First-principles data

TiK3Cl6 (space group R-3, rhombohedral) by r2SCAN (remark: doubtful) -> electron band mass 5.83 m_0
AgRbSe3 (space group C2/c, monoclinic) by optB88-vdW -> computed maximum gap around the Fermi energy 0.570 eV, computed gap between the highest occupied and lowest unoccupied levels 0.570 eV